Simulation summary

r2SCAN meta-GGA predicts that Cl on O's site in amorphous InGaZnO4 of low density (5.53 g/cm³) (remark: a learned potential made the glass; not checked against measurements; some of its traps are shallow in r2SCAN, and may ionise in a larger cell) has a standard deviation over sites of the transition level (+1/-1) of 0.12 eV.